Relaxed structures from a DFT study of these cases:
- an O vacancy with added 2 F near the interface of HfO2 on Ge(001)
- an O vacancy near the interface of HfO2 on Ge(001)

They can include metastable forms and reference structures, such as a clean host or a free molecule. Learned potentials proposed many of the starting structures, and made any amorphous part.

A periodic cell (FGe88H4Hf37O86, charge +1), relaxed in r2SCAN:
216
Lattice="11.3521 0 0 0 11.3521 0 -0.0988 -0.4446 27.7928" pbc="T T T"
Ge 11.074 8.827 0.405
Ge 0.386 2.496 0.455
Ge 8.203 5.53 0.507
Ge 5.939 7.986 0.485
Ge 2.691 0.092 0.573
Ge 3.351 4.947 0.619
Ge 8.754 0.032 0.671
Ge 5.179 3.218 0.673
Ge 9.848 7.051 1.661
Ge 7.116 9.822 1.732
Ge 4.237 1.375 1.941
Ge 1.492 4.114 1.942
Ge 4.214 6.909 1.852
Ge 1.325 9.919 1.912
Ge 10.116 1.441 2.045
Ge 6.982 4.117 2.037
Ge 11.312 5.626 3.149
Ge 2.794 8.421 3.215
Ge 8.514 8.43 3.246
Ge 5.682 11.224 3.217
Ge 2.797 2.682 3.442
Ge 8.53 2.77 3.361
Ge 5.648 5.628 3.415
Ge 0.027 11.272 3.47
Ge 1.383 6.994 4.647
Ge 7.1 1.274 4.693
Ge 9.938 4.248 4.716
Ge 4.241 9.836 4.673
Ge 4.234 4.155 4.777
Ge 7.094 7.063 4.751
Ge 9.897 9.819 4.751
Ge 1.425 1.318 4.89
Ge 5.69 2.719 6.126
Ge 2.794 5.595 6.119
Ge -0.01 8.394 6.12
Ge 11.327 2.798 6.185
Ge 8.511 5.64 6.159
Ge 5.653 8.456 6.152
Ge 2.871 11.228 6.202
Ge 8.489 11.248 6.154
Ge 7.091 4.166 7.542
Ge 4.209 7.013 7.544
Ge 4.295 1.327 7.595
Ge 9.894 1.342 7.569
Ge 1.418 4.206 7.593
Ge 9.936 7.025 7.601
Ge 1.402 9.801 7.56
Ge 7.083 9.858 7.591
Ge 5.635 5.578 8.941
Ge -0.022 -0.109 8.951
Ge 5.695 -0.087 9.024
Ge 2.857 2.768 8.983
Ge 8.506 2.783 8.993
Ge -0.004 5.603 9.014
Ge 2.793 8.396 9
Ge 8.526 8.467 9.014
Ge 1.404 1.318 10.329
Ge 7.065 7.005 10.333
Ge 7.113 1.357 10.421
Ge 4.244 4.202 10.446
Ge 9.962 4.167 10.425
Ge 4.228 9.826 10.372
Ge 1.362 7.027 10.474
Ge 9.949 9.879 10.485
Ge 2.803 -0.086 11.743
Ge 0.031 2.681 11.811
Ge 5.689 2.758 11.833
Ge 8.526 5.657 11.75
Ge 5.626 8.379 11.759
Ge 8.575 0.024 11.885
Ge 2.741 5.569 11.873
Ge -0.003 8.46 11.97
Ge 7.046 9.905 13.073
Ge 4.161 1.357 13.165
Ge 7.289 4.085 13.158
Ge 4.186 6.977 13.238
Ge 1.324 4.141 13.301
Ge 9.891 6.992 13.348
Ge 1.483 9.925 13.328
Ge 10.045 1.349 13.417
Ge 5.888 5.638 14.304
Ge 5.496 -0.188 14.441
Ge 10.822 5.098 14.546
Ge 8.185 8.355 14.542
Ge 9.135 3.287 14.635
Ge 3.171 8.733 14.636
Ge 2.627 2.547 14.671
O 6.751 7.223 14.716
Ge 0.271 0.086 14.886
O 4.368 9.998 15.254
O 1.489 1.341 15.526
H 6.301 0.475 15.576
O 5.822 5.201 16.026
H 11.269 5.372 15.969
O 3.521 2.859 16.128
O 2.546 8.473 16.239
O 7.989 8.808 16.26
O 10.889 10.802 16.322
O 8.748 3.005 16.359
O 2.965 5.656 16.365
O 8.434 5.938 16.686
Hf 6.548 7.114 16.859
O -0.057 7.946 17.064
O 4.926 8.067 17.212
O 4.294 0.539 17.336
Hf 1.79 6.92 17.437
O 8.034 0.504 17.473
O 5.766 3.031 17.506
Hf 7.482 4.184 17.465
Hf 3.957 4.424 17.537
Hf 3.979 9.807 17.569
O 2.052 10.66 17.56
Hf 2.395 1.332 17.682
O 0.211 5.675 17.932
Hf 6.17 1.108 17.951
Hf 0.22 9.744 18.038
O 2.171 3.348 18.106
Hf 8.131 9.829 18.132
Hf 9.784 6.758 18.229
O 6.077 10.274 18.222
O 5.798 5.631 18.372
Hf 9.701 1.578 18.471
O 7.586 7.712 18.532
O 0.481 1.22 18.572
O 9.839 10.913 18.77
O 2.763 5.694 18.897
O 1.845 8.349 18.908
O 8.016 2.712 18.989
O 10.434 3.48 18.973
O 8.285 5.259 18.976
O 9.829 8.65 18.957
Hf 0.873 4.297 19.281
O 3.931 9.902 19.597
O 2.863 1.138 19.742
O 4.23 3.79 19.848
O 5.74 0.976 19.863
Hf 6.746 6.437 19.937
O 0.535 10.236 20.093
O 7.745 10.195 20.123
O 10.204 6.124 20.194
Hf 9.034 4.03 20.466
O 5.941 8.169 20.527
Hf 0.993 0.898 20.64
O 10.075 1.34 20.592
Hf 5.742 10.238 20.566
O 1.251 2.904 20.805
Hf 3.379 5.45 20.85
Hf 2.4 9.109 20.757
Hf 4.417 2.117 20.851
Hf 9.61 10.348 20.864
O 1.225 5.461 21.023
O 7.812 5.433 21.343
O 3.338 7.375 21.319
O 5.341 5.792 21.496
O 10.434 3.902 21.907
Hf 10.985 6.734 21.942
O 9.574 8.58 21.92
O 1.984 10.853 22.05
O 8.041 3.012 22.051
O 4.139 9.553 22.071
O 5.423 0.324 22.237
O 0.923 8.308 22.162
O 10.815 -0.186 22.373
O 8.329 0.155 22.352
O 3.211 1.772 22.433
Hf 5.151 7.766 22.421
O 5.329 3.135 22.484
O 3.028 4.415 22.543
Hf 0.991 3.885 22.615
Hf 9.644 1.826 22.714
O 6.736 9.225 22.734
Hf 6.758 4.488 22.779
Hf 3.674 -0.069 23.237
O 0.357 1.997 23.327
O 9.53 6.427 23.337
O 6.773 6.725 23.387
Hf 0.483 9.872 23.403
O 0.617 5.697 23.548
Hf 8.39 8.193 23.644
Hf 6.861 -0.181 23.709
Hf 3.851 3.216 23.954
O 4.562 7.418 24.347
F 2.435 9.879 24.296
O 9.577 3.385 24.411
O 10.308 9.031 24.453
O 9.346 0.953 24.611
O 1.826 3.658 24.616
O 4.927 10.37 24.632
O 6.779 1.61 24.745
O 7.426 4.568 24.718
O 4.934 4.711 24.732
O 3.087 1.357 24.859
O 7.979 9.888 24.897
Hf 9.434 5.361 25.047
O 0.339 -0.21 25.1
Hf 1.11 1.698 25.203
Hf 6.145 6.285 25.294
O 1.955 7.742 25.277
Hf 1.518 5.655 25.464
O 8.187 6.987 25.462
Hf 3.837 8.859 25.611
Hf 9.72 10.617 25.611
Hf 8.323 2.41 25.654
O 11.088 5.649 26.174
O 2.57 7.19 26.523
O 11.108 2.39 26.607
O 5.418 7.943 26.61
O 2.602 4.532 26.811
H 0.185 8.036 26.833
O 8.666 4.121 26.933
O 8.516 0.584 26.982
H 5.54 2.384 27.047
O 3.319 10.024 27.134
O 1.563 0.914 27.554
O 6.708 6.052 27.577
O 9.856 9.781 27.597

A periodic cell (FGe88H4Hf37O86, net moment 1 μB), relaxed in r2SCAN:
216
Lattice="11.3521 0 0 0 11.3521 0 -0.0988 -0.4446 27.7928" pbc="T T T"
Ge 11.096 8.834 0.357
Ge 0.438 2.457 0.466
Ge 8.259 5.5 0.546
Ge 5.975 7.938 0.537
Ge 8.77 0.016 0.629
Ge 2.758 0.076 0.647
Ge 3.399 5.01 0.56
Ge 5.198 3.234 0.657
Ge 9.896 7.052 1.643
Ge 7.142 9.816 1.725
Ge 1.54 4.129 1.887
Ge 4.26 6.885 1.918
Ge 1.342 9.895 1.914
Ge 4.267 1.415 1.975
Ge 10.123 1.421 2.022
Ge 6.986 4.123 2.06
Ge 0.003 5.626 3.122
Ge 2.816 8.412 3.225
Ge 8.546 8.426 3.23
Ge 5.718 11.232 3.21
Ge 8.545 2.754 3.347
Ge 2.829 2.731 3.441
Ge 5.666 5.602 3.47
Ge 0.048 11.27 3.457
Ge 1.408 6.98 4.646
Ge 7.128 1.265 4.694
Ge 9.966 4.243 4.684
Ge 7.128 7.065 4.747
Ge 4.268 9.842 4.659
Ge 9.922 9.812 4.738
Ge 4.25 4.151 4.821
Ge 1.448 1.333 4.861
Ge 5.713 2.7 6.137
Ge 2.804 5.593 6.141
Ge 8.542 5.63 6.148
Ge 0.009 8.384 6.111
Ge 5.676 8.456 6.145
Ge -0.009 2.797 6.171
Ge 2.892 11.235 6.184
Ge 8.513 11.234 6.152
Ge 7.112 4.162 7.528
Ge 4.231 7.013 7.536
Ge 1.421 9.8 7.535
Ge 4.313 1.315 7.594
Ge 9.914 1.335 7.55
Ge 1.423 4.199 7.594
Ge 9.955 7.018 7.592
Ge 7.103 9.85 7.584
Ge -0.009 -0.12 8.942
Ge 5.653 5.573 8.941
Ge 5.714 -0.099 9.03
Ge 2.866 2.758 8.983
Ge 8.52 2.771 8.985
Ge 0.004 5.598 9.024
Ge 2.807 8.393 8.992
Ge 8.539 8.455 9.017
Ge 1.41 1.305 10.314
Ge 7.079 6.995 10.33
Ge 7.139 1.344 10.415
Ge 4.255 4.193 10.433
Ge 9.961 4.155 10.411
Ge 4.245 9.807 10.358
Ge 1.377 7.027 10.467
Ge 9.965 9.868 10.476
Ge 2.806 -0.11 11.735
Ge 0.03 2.668 11.803
Ge 5.691 2.735 11.825
Ge 8.528 5.639 11.764
Ge 5.635 8.368 11.772
Ge 8.597 0.006 11.902
Ge 2.747 5.556 11.876
Ge 0.009 8.455 11.984
Ge 4.161 1.33 13.131
Ge 7.279 4.062 13.144
Ge 7.054 9.896 13.077
Ge 4.186 6.965 13.234
Ge 1.319 4.118 13.276
Ge 9.903 6.974 13.347
Ge 1.491 9.927 13.333
Ge 10.071 1.342 13.425
Ge 5.874 5.61 14.318
Ge 5.506 -0.18 14.447
Ge 8.18 8.318 14.541
Ge 2.668 2.56 14.645
Ge 9.127 3.286 14.632
Ge 10.837 5.084 14.555
O 6.749 7.192 14.69
Ge 3.183 8.724 14.652
Ge 0.341 0.12 14.948
O 4.379 9.998 15.229
H 6.305 0.514 15.556
O 1.576 1.362 15.559
O 3.787 3.132 15.795
O 5.834 5.192 16.029
H 11.285 5.339 15.984
O 2.542 8.47 16.224
O 8.001 8.768 16.237
O 8.714 2.997 16.326
O 2.979 5.701 16.332
O 10.914 10.82 16.345
O 8.426 5.911 16.655
Hf 6.533 7.105 16.872
O -0.015 7.896 16.992
O 4.89 8.03 17.175
O 4.252 0.604 17.357
Hf 1.779 6.899 17.433
O 8.071 0.516 17.487
O 5.767 3.006 17.485
Hf 7.455 4.156 17.467
Hf 3.976 4.405 17.459
Hf 4.045 9.81 17.578
O 2.057 10.589 17.561
Hf 2.338 1.207 17.887
O 2.203 3.268 17.899
O 0.201 5.625 17.925
O 6.089 10.298 17.898
Hf 6.169 1.082 17.989
Hf 0.207 9.684 18.064
Hf 8.129 9.82 18.113
Hf 9.771 6.689 18.176
O 5.759 5.614 18.359
Hf 9.692 1.542 18.507
O 7.51 7.707 18.537
O 0.424 1.24 18.605
O 9.797 8.604 18.759
O 10.387 3.485 18.941
O 2.711 5.589 18.852
O 1.8 8.307 18.913
O 9.82 10.881 18.855
O 7.969 2.683 18.998
O 8.243 5.242 18.96
Hf 0.902 4.161 19.19
O 4.017 9.843 19.604
O 4.178 3.702 19.806
O 5.687 0.882 19.882
O 2.808 1.036 19.85
Hf 6.694 6.414 19.954
O 0.623 10.266 20.048
O 7.644 10.182 20.059
O 10.112 6.185 20.16
Hf 8.965 3.99 20.461
O 10.023 1.349 20.614
O 5.935 8.122 20.617
Hf 2.394 9.122 20.744
Hf 0.905 0.848 20.836
O 1.223 2.87 20.752
Hf 3.329 5.396 20.799
Hf 5.735 10.202 20.782
Hf 4.38 2.06 20.898
O 1.151 5.426 20.984
Hf 9.46 10.458 20.964
O 3.306 7.349 21.196
O 7.719 5.351 21.321
O 5.258 5.737 21.489
O 10.383 3.815 21.843
O 9.49 8.649 21.841
Hf 10.918 6.8 21.856
O 8.014 2.989 22.114
O 0.881 8.326 22.121
O 4.09 9.505 22.121
O 1.97 10.831 22.079
O 8.287 0.164 22.323
O 5.386 0.311 22.29
O 10.85 -0.178 22.359
O 2.989 4.221 22.379
Hf 5.021 7.681 22.442
O 3.211 1.694 22.507
O 5.321 3.087 22.452
Hf 0.939 3.928 22.573
Hf 9.634 1.853 22.714
O 6.67 9.295 22.69
Hf 6.694 4.474 22.835
O 9.377 6.519 23.128
O 0.407 1.987 23.2
O 6.748 6.711 23.32
Hf 3.625 -0.143 23.384
Hf 0.6 9.861 23.471
O 0.214 5.604 23.564
Hf 8.313 8.257 23.559
Hf 6.78 -0.097 23.819
F 2.653 6.386 23.753
Hf 3.832 3.219 23.913
O 9.751 3.397 24.414
O 10.308 9.062 24.411
O 2.433 9.803 24.397
O 5.091 4.741 24.524
O 4.794 7.654 24.451
O 9.227 0.999 24.578
O 1.823 3.723 24.562
O 7.593 4.545 24.729
O 5.018 10.538 24.705
O 6.706 1.738 24.766
Hf 9.653 5.447 24.802
O 3.056 1.435 24.939
O 7.945 9.912 24.867
O 0.265 -0.102 25.092
Hf 1.088 1.778 25.132
Hf 6.234 6.361 25.289
Hf 1.622 5.846 25.374
O 8.217 7.027 25.356
Hf 8.298 2.591 25.578
Hf 9.689 10.656 25.556
Hf 3.726 8.887 25.689
O 11.105 5.837 26.1
O 2.294 7.572 26.112
O 11.229 2.455 26.639
O 2.801 4.842 26.725
O 5.348 7.825 26.714
H 0.317 8.043 26.84
O 8.511 0.558 26.965
H 5.58 2.364 27.052
O 8.675 3.961 27.086
O 3.585 10.044 27.337
O 1.579 0.835 27.626
O 6.815 6.057 27.607
O 9.87 9.765 27.561

A periodic cell (FGe88H4Hf37O86, net moment 1 μB), relaxed in r2SCAN:
216
Lattice="11.3521 0 0 0 11.3521 0 -0.0988 -0.4446 27.7928" pbc="T T T"
Ge 11.093 8.859 0.353
Ge 0.43 2.493 0.477
Ge 8.253 5.529 0.541
Ge 5.965 7.967 0.532
Ge 8.763 0.038 0.631
Ge 2.753 0.107 0.637
Ge 3.395 5.043 0.584
Ge 5.191 3.264 0.665
Ge 9.892 7.078 1.641
Ge 7.134 9.84 1.727
Ge 1.535 4.156 1.903
Ge 4.26 6.918 1.929
Ge 1.336 9.925 1.909
Ge 4.261 1.441 1.976
Ge 10.118 1.443 2.025
Ge 6.985 4.151 2.06
Ge -0.005 5.654 3.128
Ge 2.809 8.444 3.226
Ge 8.541 8.451 3.231
Ge 5.711 11.258 3.212
Ge 8.541 2.78 3.348
Ge 2.825 2.754 3.45
Ge 5.667 5.629 3.474
Ge 0.044 11.294 3.459
Ge 1.403 7.01 4.648
Ge 7.123 1.292 4.695
Ge 9.959 4.267 4.687
Ge 9.917 9.838 4.74
Ge 4.26 9.869 4.663
Ge 4.249 4.179 4.824
Ge 7.126 7.091 4.751
Ge 1.44 1.356 4.865
Ge 5.709 2.726 6.141
Ge 2.8 5.622 6.142
Ge 0.003 8.411 6.116
Ge 5.669 8.48 6.147
Ge 2.884 -0.093 6.188
Ge 8.507 -0.091 6.154
Ge -0.017 2.82 6.174
Ge 8.536 5.654 6.152
Ge 7.109 4.186 7.535
Ge 4.224 7.041 7.543
Ge 1.414 9.824 7.543
Ge 4.303 1.341 7.593
Ge 9.907 1.36 7.558
Ge 1.418 4.222 7.59
Ge 9.95 7.041 7.592
Ge 7.095 9.876 7.583
Ge 5.645 5.596 8.945
Ge -0.015 -0.096 8.952
Ge 5.7 -0.076 9.026
Ge 2.857 2.781 8.983
Ge 8.515 2.795 8.996
Ge -0.001 5.618 9.021
Ge 2.8 8.421 9.004
Ge 8.532 8.479 9.011
Ge 1.406 1.332 10.323
Ge 7.075 7.022 10.327
Ge 7.119 1.365 10.411
Ge 4.242 4.215 10.434
Ge 9.966 4.178 10.42
Ge 4.236 9.842 10.369
Ge 1.367 7.042 10.467
Ge 9.953 9.886 10.476
Ge 2.801 -0.073 11.758
Ge 0.032 2.689 11.823
Ge 5.677 2.759 11.826
Ge 8.528 5.671 11.759
Ge 5.631 8.393 11.769
Ge 8.572 0.024 11.889
Ge 2.74 5.578 11.881
Ge -0.004 8.466 11.978
Ge 7.275 4.09 13.123
Ge 7.044 9.915 13.083
Ge 4.159 1.368 13.169
Ge 4.185 6.99 13.226
Ge 1.316 4.152 13.306
Ge 1.475 9.934 13.322
Ge 10.033 1.355 13.407
Ge 9.895 6.996 13.358
Ge 5.879 5.634 14.309
Ge 5.499 -0.168 14.462
Ge 9.104 3.303 14.622
Ge 10.816 5.102 14.572
Ge 8.17 8.341 14.551
Ge 3.176 8.744 14.648
Ge 2.611 2.551 14.688
O 6.742 7.211 14.692
Ge 0.261 0.089 14.912
O 4.363 10.015 15.233
O 1.468 1.348 15.51
H 6.307 0.505 15.578
O 5.82 5.179 16.007
H 11.258 5.343 16.007
O 3.539 2.882 16.093
O 2.529 8.459 16.209
O 7.976 8.782 16.245
O 8.667 3.004 16.304
O 10.857 10.791 16.317
O 2.965 5.643 16.368
O 8.41 5.917 16.659
Hf 6.512 7.104 16.875
O -0.016 7.911 16.997
O 4.884 8.054 17.168
O 4.268 0.572 17.369
Hf 1.779 6.905 17.432
O 8.059 0.506 17.475
O 5.728 3.014 17.5
Hf 7.427 4.163 17.47
O 2.045 10.641 17.527
Hf 3.919 4.383 17.566
Hf 4.01 9.822 17.61
Hf 2.36 1.293 17.77
O 0.191 5.641 17.901
Hf 6.174 1.089 17.998
Hf 0.21 9.707 18.046
O 6.077 10.292 17.998
O 2.103 3.326 18.067
Hf 8.121 9.818 18.126
Hf 9.759 6.698 18.177
O 5.754 5.621 18.354
Hf 9.69 1.537 18.492
O 7.509 7.7 18.535
O 0.429 1.196 18.567
O 9.792 8.605 18.767
O 9.814 10.88 18.836
O 10.365 3.477 18.94
O 2.698 5.65 18.901
O 1.84 8.347 18.881
O 7.944 2.674 18.973
O 8.238 5.236 18.968
Hf 0.815 4.258 19.29
O 3.987 9.881 19.625
O 2.81 1.099 19.773
O 4.179 3.747 19.807
O 5.688 0.915 19.889
Hf 6.69 6.417 19.957
O 0.58 10.233 20.048
O 7.668 10.193 20.081
O 10.155 6.162 20.152
Hf 8.943 3.964 20.468
O 10.005 1.36 20.582
O 5.931 8.136 20.595
Hf 0.929 0.861 20.719
O 1.191 2.879 20.789
Hf 3.324 5.42 20.84
Hf 2.386 9.125 20.754
Hf 5.74 10.22 20.752
Hf 4.366 2.084 20.884
Hf 9.492 10.46 20.952
O 1.154 5.466 21.055
O 3.308 7.37 21.223
O 7.724 5.356 21.324
O 5.262 5.757 21.498
O 10.382 3.819 21.837
O 9.504 8.652 21.841
Hf 10.91 6.812 21.878
O 1.976 10.85 22.031
O 8.009 2.985 22.118
O 0.875 8.341 22.142
O 4.099 9.524 22.116
O 10.868 -0.116 22.344
O 8.311 0.159 22.331
O 5.4 0.323 22.276
O 5.318 3.108 22.436
O 2.977 4.209 22.387
Hf 5.043 7.713 22.443
O 3.214 1.699 22.494
Hf 0.932 3.93 22.623
Hf 9.653 1.849 22.718
O 6.673 9.299 22.685
Hf 6.693 4.484 22.839
O 9.37 6.531 23.146
O 0.382 2.033 23.304
O 6.749 6.729 23.325
Hf 3.633 -0.132 23.359
Hf 0.597 9.909 23.458
O 0.192 5.604 23.598
Hf 8.316 8.278 23.565
Hf 6.788 -0.078 23.805
F 2.629 6.376 23.756
Hf 3.842 3.219 23.917
O 9.712 3.424 24.414
O 4.773 7.658 24.445
O 10.304 9.1 24.396
O 2.427 9.838 24.378
O 5.082 4.752 24.524
O 9.204 1.016 24.583
O 1.851 3.74 24.601
O 7.568 4.571 24.741
O 5.019 10.544 24.689
O 6.684 1.759 24.753
Hf 9.64 5.463 24.829
O 3.084 1.445 24.935
O 7.937 9.927 24.872
O 0.26 -0.083 25.11
Hf 1.116 1.787 25.184
Hf 6.224 6.376 25.287
Hf 1.613 5.867 25.392
O 8.208 7.049 25.367
Hf 8.275 2.614 25.573
Hf 9.681 10.678 25.558
Hf 3.723 8.917 25.673
O 11.095 5.859 26.126
O 2.28 7.611 26.095
O 11.222 2.495 26.653
O 5.337 7.852 26.709
O 2.797 4.896 26.757
H 0.327 8.081 26.837
O 8.499 0.581 26.971
H 5.567 2.398 27.056
O 8.67 3.998 27.076
O 3.574 10.076 27.323
O 1.584 0.884 27.617
O 6.802 6.082 27.611
O 9.862 9.787 27.563

A periodic cell (FGe88H4Hf37O86, charge +1), relaxed in r2SCAN:
216
Lattice="11.3521 0 0 0 11.3521 0 -0.0988 -0.4446 27.7928" pbc="T T T"
Ge 0.391 2.474 0.441
Ge 11.066 8.858 0.42
Ge 3.365 5.108 0.542
Ge 8.249 5.538 0.504
Ge 5.981 7.972 0.546
Ge 2.729 0.126 0.619
Ge 5.164 3.297 0.612
Ge 8.761 0.053 0.653
Ge 9.856 7.083 1.672
Ge 7.133 9.855 1.742
Ge 1.508 4.172 1.838
Ge 4.259 1.46 1.936
Ge 4.257 6.932 1.931
Ge 1.336 9.944 1.919
Ge 10.12 1.448 2.043
Ge 6.986 4.14 2.014
Ge 11.338 5.655 3.121
Ge 2.812 8.46 3.236
Ge 5.694 11.278 3.207
Ge 8.534 2.792 3.347
Ge 8.528 8.464 3.257
Ge 2.81 2.772 3.403
Ge 5.69 5.636 3.448
Ge 0.044 -0.052 3.477
Ge 1.398 7.014 4.645
Ge 7.119 1.301 4.695
Ge 9.956 4.277 4.692
Ge 4.258 9.887 4.672
Ge 4.249 4.186 4.791
Ge 7.12 7.095 4.765
Ge 9.918 9.845 4.759
Ge 1.448 1.38 4.858
Ge 5.703 2.739 6.13
Ge 2.811 5.627 6.126
Ge 0.007 8.414 6.121
Ge 5.666 8.491 6.149
Ge 2.883 -0.072 6.188
Ge 8.506 -0.078 6.157
Ge -0.013 2.83 6.171
Ge 8.539 5.665 6.157
Ge 7.109 4.192 7.537
Ge 4.223 7.048 7.546
Ge 1.419 9.836 7.549
Ge 4.31 1.351 7.601
Ge 9.912 1.37 7.565
Ge 1.431 4.23 7.588
Ge 9.957 7.047 7.606
Ge 7.099 9.883 7.59
Ge -0.01 -0.086 8.949
Ge 5.65 5.605 8.938
Ge 5.708 -0.07 9.026
Ge 2.867 2.792 8.982
Ge 8.52 2.805 8.992
Ge 0.016 5.624 9.016
Ge 2.808 8.431 8.999
Ge 8.539 8.488 9.011
Ge 1.421 1.335 10.328
Ge 7.077 7.031 10.332
Ge 7.126 1.373 10.419
Ge 4.254 4.226 10.442
Ge 9.981 4.186 10.422
Ge 4.245 9.846 10.381
Ge 1.379 7.051 10.474
Ge 9.959 9.899 10.483
Ge 2.817 -0.068 11.749
Ge 8.544 5.681 11.738
Ge 0.046 2.696 11.809
Ge 5.694 2.773 11.823
Ge 5.639 8.395 11.77
Ge 8.581 0.035 11.888
Ge 2.755 5.59 11.878
Ge 0.008 8.478 11.967
Ge 7.304 4.1 13.127
Ge 7.058 9.918 13.093
Ge 4.173 1.377 13.171
Ge 1.337 4.152 13.304
Ge 4.201 6.989 13.251
Ge 9.904 7.007 13.345
Ge 1.497 9.934 13.328
Ge 10.061 1.357 13.41
Ge 5.913 5.64 14.295
Ge 5.496 -0.175 14.454
Ge 10.827 5.106 14.539
Ge 9.136 3.296 14.605
Ge 8.201 8.359 14.555
Ge 2.633 2.555 14.684
O 6.768 7.226 14.715
Ge 3.173 8.739 14.653
Ge 0.284 0.091 14.883
O 4.349 10.027 15.261
O 1.497 1.343 15.531
H 6.294 0.487 15.594
O 5.863 5.18 16.014
H 11.265 5.378 15.964
O 3.522 2.86 16.143
O 2.538 8.46 16.246
O 8.709 2.999 16.314
O 8.012 8.788 16.279
O 10.906 10.795 16.315
O 2.971 5.653 16.385
O 8.441 5.933 16.68
Hf 6.548 7.105 16.859
O 11.276 7.93 17.061
O 4.95 8.1 17.165
O 4.305 0.545 17.378
Hf 7.462 4.165 17.424
Hf 1.77 6.904 17.441
O 8.059 0.471 17.478
O 5.751 3.026 17.53
Hf 3.937 4.41 17.567
Hf 3.995 9.819 17.59
O 2.061 10.651 17.559
Hf 2.385 1.32 17.708
O 0.185 5.654 17.933
Hf 6.203 1.106 17.979
Hf 0.234 9.728 18.029
O 2.149 3.338 18.116
Hf 9.759 6.734 18.217
Hf 8.136 9.803 18.156
O 6.09 10.272 18.244
O 5.732 5.65 18.36
Hf 9.72 1.519 18.488
O 7.577 7.686 18.546
O 0.477 1.211 18.581
O 9.863 10.86 18.766
O 2.72 5.684 18.917
O 1.841 8.337 18.901
O 7.995 2.645 18.976
O 10.393 3.439 18.974
O 8.216 5.215 18.959
O 9.849 8.606 19.004
Hf 0.826 4.267 19.286
O 3.943 9.879 19.618
O 2.851 1.103 19.769
O 5.748 0.963 19.881
O 4.198 3.783 19.865
Hf 6.694 6.41 19.937
O 0.582 10.25 20.075
O 7.766 10.178 20.139
O 10.133 6.036 20.171
Hf 8.956 3.977 20.447
O 5.914 8.147 20.54
O 10.118 1.244 20.621
Hf 5.768 10.219 20.599
Hf 0.994 0.866 20.721
Hf 4.399 2.094 20.839
O 1.252 2.888 20.797
Hf 2.384 9.103 20.754
Hf 3.322 5.44 20.865
Hf 9.662 10.268 20.878
O 1.158 5.434 21.036
O 7.734 5.369 21.331
O 3.287 7.363 21.346
O 5.28 5.782 21.505
O 10.383 3.773 21.851
Hf 10.873 6.715 21.888
O 9.457 8.487 21.87
O 0.809 8.285 22.039
O 7.995 2.966 22.072
O 4.114 9.546 22.108
O 1.972 10.799 22.119
O 5.402 0.339 22.233
O 8.329 0.139 22.334
O 3.163 1.775 22.421
Hf 5.104 7.752 22.429
O 10.821 10.968 22.432
O 5.266 3.127 22.474
Hf 0.921 3.837 22.608
O 2.938 4.461 22.599
Hf 9.62 1.782 22.684
O 6.686 9.247 22.712
Hf 6.709 4.46 22.809
Hf 3.661 -0.045 23.233
O 0.37 1.916 23.265
O 9.4 6.409 23.263
O 6.729 6.713 23.379
O 0.342 5.57 23.534
Hf 0.568 9.694 23.518
Hf 8.332 8.195 23.612
Hf 6.873 -0.132 23.698
Hf 3.803 3.241 23.945
O 9.635 3.383 24.4
O 4.59 7.505 24.401
O 10.244 8.994 24.435
O 1.541 7.716 24.518
F 2.513 9.963 24.452
O 9.356 0.952 24.598
O 4.987 4.706 24.645
O 6.811 1.654 24.725
O 1.775 3.677 24.685
O 7.468 4.554 24.727
O 4.992 10.492 24.652
O 3.063 1.382 24.855
O 7.932 9.902 24.882
Hf 9.479 5.369 24.972
O 0.331 -0.261 25.13
Hf 1.072 1.663 25.171
Hf 1.441 5.803 25.323
Hf 6.168 6.286 25.304
O 8.169 6.985 25.438
Hf 8.36 2.442 25.642
Hf 9.696 10.599 25.578
Hf 4.03 9.025 25.66
O 2.217 7.796 25.841
O 11.079 5.737 26.169
O 11.096 2.351 26.596
O 5.409 7.909 26.677
O 2.779 5.186 26.759
O 8.711 4.127 26.938
H 0.221 8.045 26.877
O 8.511 0.59 26.963
H 5.559 2.429 27.006
O 3.497 10.039 27.279
O 1.587 0.906 27.546
O 6.74 6.057 27.597
O 9.85 9.79 27.581
